DFT results

Task: estimate the hybrid DFT (HSE06) result for AlVO$_4$ (Imma, #74).
Answer: theoretical least direct gap 2.65 eV

Q: What does DFT (r2SCAN) give for Y2CS (R-3m)?
A: The shear modulus is 80 GPa and the Young's modulus is 194 GPa.